DFT results

Crystal	Space group	Method	G_VRH [GPa]	VRH Young's modulus [GPa]	VRH Poisson's ratio	H_V (empirical estimate) [GPa]	Polycrystalline longitudinal sound velocity [km/s]	Transverse wave speed c_T in a polycrystalline solid [km/s]
monoclinic As2 Ga1 In4 Sb3	Cm	GGA-PBEsol	23.82	61.38	0.289	3.596	3.765	2.052